First-principles data

Crystal, Functional, Remark, Result, experiment
Fm-3m Au(100) on I4/mmm Ca4P2O(001), r2SCAN+rVV10, -, shortest distance across the interface 2.55 Å; interface dipole 2.41 eV, -
P63/mmc PtSn(10-10) on I-42d AgGaS2(101), r2SCAN+rVV10, -, shortest distance across the interface 2.52 Å; interface dipole -0.614 eV, -
ErAs/GaAs(100) Schottky contact, r2SCAN with HSE06 band edges, this method failed a lab check: a barrier's change between two contacts on one III–V crystal; this method failed a lab check: a barrier's change between two nitrides or other such compounds on Si or Ge; 4f levels left out, n-type Schottky barrier height 1.05 eV; p-type Schottky barrier height 0.176 eV, ErAs on GaAs: Schottky barrier for electrons 0.84 eV (n-type)
orthorhombic SrSn(010) on top of hexagonal MoTe2(0001), r2SCAN+rVV10, -, shortest distance across the interface 3.31 Å; interface dipole -2.01 eV, -
monoclinic SrNb2O6(010) on top of cubic AlP(110), r2SCAN+rVV10, -, work of separation W_sep 0.934 J m⁻²; shortest distance across the interface 1.82 Å; interface dipole -1.27 eV, -
trigonal Mg3Sb2(0001) on top of orthorhombic CoAsS(010), r2SCAN+rVV10, -, work of separation W_sep 0.916 J m⁻²; shortest distance across the interface 2.40 Å; interface dipole -1.42 eV, -
face-centered cubic Au(100) on top of monoclinic Ba3P14(010), r2SCAN+rVV10, -, shortest distance across the interface 2.31 Å; interface dipole 0.669 eV, -
cubic ZnS(110) covered by sulvanite-type Cu3VSe4(110), r2SCAN+rVV10 with HSE06 band edges, -, valence band step from ZnS to Cu3VSe4 1.41 eV; conduction band step from ZnS to Cu3VSe4 -0.298 eV, -